Within LDA+U, MnCl2 [C2/m] (-3% biaxial strain in the (001) plane) is found to have a net spin moment of 0.00 μB per atom.
Co5Cu [P-6m2] (+3% biaxial strain in the (0001) plane, other dimensions held) was studied in LDA, where its net spin moment equals 1.32 μB per atom.
CaCuFeF7 [C2/c] was studied in PBE+U, where its net spin moment equals 0.00 μB per atom.
hexagonal MnBaS₃ [P6₃/mmc, no. 194] (spins ferromagnetic) was studied in PBEsol+SOC, where its net spin moment equals 0.59 μB per atom.
Within r2SCAN, rhombohedral Cr₂S₃ [R3̄, no. 148] (remark: not the ground state) is found to have a net spin moment of 1.20 μB per atom.
rhombohedral NiO [R3̄m, no. 166] (+2.4% biaxial strain in the (11-20) plane) was studied in WC, where its net spin moment equals 0.00 μB per atom.
Within WC, Mn3Cu3ZnAl5 [P4mm] is found to have a net spin moment of 0.53 μB per atom.
Within LDA, tetragonal Co₂PdFe [I4/mmm, no. 139] (-2.4% biaxial strain in the (001) plane) is found to have a net spin moment of 1.58 μB per atom.
Within PBEsol, Fe4PtNi5 [P2/m] (-4.5% biaxial strain in the (100) plane, other dimensions held) is found to have a net spin moment of 1.35 μB per atom.
Within r2SCAN, orthorhombic Fe₃C [Pnma, no. 62] (+1.5% biaxial strain in the (100) plane) is found to have a net spin moment of 1.60 μB per atom. In the lab, unstrained Fe3C (cementite, Pnma) shows a saturation moment per atom of 1.2 μB (291 K, average per Fe atom at 18 C).
Within PBEsol, trigonal Cu₃Co₄ [P3m1, no. 156] (+4.5% shear strain between [1-100] and [11-20]) is found to have a net spin moment of 0.88 μB per atom.
trigonal VSeTe [P3̄m1, no. 164] was studied in optB88-vdW, where its net spin moment equals 0.30 μB per atom.